Q: What does PBEsol give for Be$_2$Zn in No. 227?
A: The direction-averaged Drude plasma frequency is 4.811 eV, the ρ × λ (directional average) is 19.00 10⁻¹⁶ Ω m², the Hill-averaged Poisson ratio is 0.215, the longitudinal wave velocity of the polycrystalline aggregate is 6.934 km s⁻¹, the polycrystalline transverse sound velocity is 4.177 km s⁻¹ and the Θ$_D$ (elastic) is 644.8 K.